First-principles data

- hydrogen interstitial (H_i) in a-In-Ga-Zn-O with In:Ga:Zn = 1:1:2, charge +1, as a hydroxyl whose O is bonded to Zn at 2.09 Å, In at 2.16 Å, In at 2.32 Å, with the next O 1.73 Å from H: DFT (r2SCAN) (remark: a learned potential made the glass; this method's wavenumbers just missed their lab check) O-H stretching frequency in the harmonic approximation 3112 cm⁻¹, d(O–H) 0.995 Å, net Bader charge of H 0.61 e
- H interstitial in amorphous In-Si-O (In:Si = 14:1), charge -1, as a hydroxyl whose O is bonded to In at 2.16 Å, In at 2.29 Å, In at 2.38 Å, with the next O 1.64 Å from H: DFT (r2SCAN) (remark: a learned potential made the glass; this method's wavenumbers just missed their lab check) O-H stretching frequency in the harmonic approximation 3181 cm⁻¹, d(O–H) 0.990 Å, net Bader charge of H 0.60 e